Calculated properties

SiH2(NHtBu)2 adsorbed on hydroxylated monoclinic ZrO2(-111), with 4.5 bridging OH per nm², coverage 0.75 per nm², intact
functional: r²SCAN+rVV10
remark: a bond of the surface opens
largest change in C-N bond length on adsorption: 0.042 angstrom